Simulation summary

[HSE06 on r2SCAN geometries] amorphous InGaZnO4 quenched at 270 K/ps, O atom (bonded to 1 In and 2 Ga; 3.01 Å from the defect) at an O vacancy holding one H (charge +1; as H on metal; the missing O was bonded to 1 In, 1 Ga and 2 Zn; nearest metals Ga at 1.9 Å, Zn at 2.4 Å, Zn at 2.5 Å, In at 2.8 Å and Ga at 3.3 Å) (remark: such values missed their lab check; a learned potential made the glass): quadrupole coupling C_Q of ¹⁷O = 5.34 MHz